Task: estimate the r²SCAN+rVV10 result for the reaction O-H* + O-SiH(NMe2)2* → (O)2SiH(NMe2)* + HNMe2 (later ligand exchange; following O-H* + SiH(NMe2)3 → O-SiH(NMe2)2* + HNMe2; the grafted Si is bonded to one O of the surface) on OH-terminated amorphous SiO2 (4.1 OH/nm²) (1.45 nm² surface cell) (remark: one patch of a glass that a learned potential made).
Answer: length of the new Si-O bond in the product 1.66 Å

Q: What does r²SCAN+rVV10 give for the reaction O-H* + SiH2Cl2 → O-SiH2Cl* + HCl (first ligand exchange) on Si(100)-(2×1), with one OH and one H on each dimer, and every OH on the same side of the row (1.18 nm² cell)?
A: The length of the new Si-O bond in the product is 1.61 Å.